Calculations on LiNaPb2Cl6 (R3) (R3 order with 12% unlike pairs) with PBE0 (remark: doubtful: it includes the strain energy of another functional's geometry) yield a total energy minus that of the R3 configuration in which 100% of pairs are unlike of 28.85 meV per atom. With SevenNet-l3i5 (machine-learned potential), we obtain for Al2PbZrO6 (R3) (R3 order with 54% unlike pairs) a total energy minus that of the R3 configuration in which 100% of pairs are unlike of 8.853 meV per atom. With HSE06 hybrid DFT, we obtain for Lu2NaNbO6 (R3) (R3 chemical order, 25% hetero-pairs) a total energy minus that of the R3 configuration in which 100% of pairs are unlike of 23.33 meV per atom. Calculations on Co2O6PdRh (R3) (R3 chemical order, 25% hetero-pairs) with CHGNet 0.3.0 (machine-learned potential) yield a total energy minus that of the R3 configuration in which 100% of pairs are unlike of -7.847 meV per atom. Calculations on Mg2AgO6I (R3) (R3 order with 88% unlike pairs) with N12-SX (remark: doubtful: it includes the strain energy of another functional's geometry) yield a total energy minus that of the R3 configuration in which 100% of pairs are unlike of 13.84 meV per atom. With r2SCAN meta-GGA, we obtain for BiLiO6Sc2 (R3) (R3 chemical order, 25% hetero-pairs) a total energy minus that of the R3 configuration in which 100% of pairs are unlike of -15.37 meV per atom. Calculations on Bi2KO6Sc (R3) (R3 chemical order, 50% hetero-pairs) with HSE06 hybrid DFT yield a total energy minus that of the R3 configuration in which 100% of pairs are unlike of -6.353 meV per atom. With r2SCAN meta-GGA, we obtain for LiNaO6Ta2 (R3) (R3 chemical order, 50% hetero-pairs) a total energy minus that of the R3 configuration in which 100% of pairs are unlike of 149.4 meV per atom. Calculations on Cl6In2KY (R3) (R3 chemical order, 60% hetero-pairs) with HSE06 hybrid DFT (remark: doubtful: a label or description may not fit the structure that was computed) yield a total energy minus that of the R3 configuration in which 100% of pairs are unlike of 6.042 meV per atom. With HSE06 hybrid DFT, we obtain for Al2O6SnZn (R3) (R3 chemical order, 23% hetero-pairs) a total energy minus that of the R3 configuration in which 100% of pairs are unlike of 36.27 meV per atom. With PET-MAD-S 1.6 (machine-learned potential), we obtain for F6HgMgNa2 (R3) (R3 chemical order, 50% hetero-pairs) a total energy minus that of the R3 configuration in which 100% of pairs are unlike of -8.440 meV per atom. With HSE06 hybrid DFT, we obtain for Na2ScInCl6 (R3) (R3 order with 38% unlike pairs) (remark: doubtful: it includes the strain energy of another functional's geometry) a total energy minus that of the R3 configuration in which 100% of pairs are unlike of 6.968 meV per atom. With DFT (PBEsol), we obtain for Cl6K2ScTl (R3) (R3 chemical order, 20% hetero-pairs) a total energy minus that of the R3 configuration in which 100% of pairs are unlike of -0.457 meV per atom. With vdW-DF2, we obtain for GaNiO6Si2 (R3) (R3 chemical order, 46% hetero-pairs) (remark: doubtful: it includes the strain energy of another functional's geometry) a total energy minus that of the R3 configuration in which 100% of pairs are unlike of -173.5 meV per atom. Calculations on Bi2NaO6Ta (R3) (R3 chemical order, 29% hetero-pairs) with DFT (PBEsol) yield a total energy minus that of the R3 configuration in which 100% of pairs are unlike of 33.10 meV per atom. With HSE12s, we obtain for Mg2LaBiO6 (R3) (R3 order with 50% unlike pairs) (remark: doubtful: it includes the strain energy of another functional's geometry) a total energy minus that of the R3 configuration in which 100% of pairs are unlike of 69.02 meV per atom. With SevenNet-l3i5 (machine-learned potential), we obtain for Ge2O6SnZn (R3) (R3 chemical order, 58% hetero-pairs) a total energy minus that of the R3 configuration in which 100% of pairs are unlike of -17.29 meV per atom. Calculations on FeMg2O6Ru (R3) (R3 chemical order, 23% hetero-pairs) with HSEsol (remark: doubtful: it includes the strain energy of another functional's geometry) yield a total energy minus that of the R3 configuration in which 100% of pairs are unlike of -58.15 meV per atom.